formula & space group & theory & volume [Å³/atom] \\
\hline
CaRh$_{6}$SiAs$_{3}$ & P$\bar{6}$m2 & r2SCAN & 15.2 \\